DFT results

compound  space group  system  theory  migration barrier for Li by vacancies along the easiest path, by a learned potential [eV]
lithium scandium zirconium oxide LiScZr<sub>2</sub>O<sub>6</sub>  Pmn2<sub>1</sub>  ion: Li, by: vacancy, directions: 1  a learned potential (on structures that it relaxed and DFT didn't)  1.04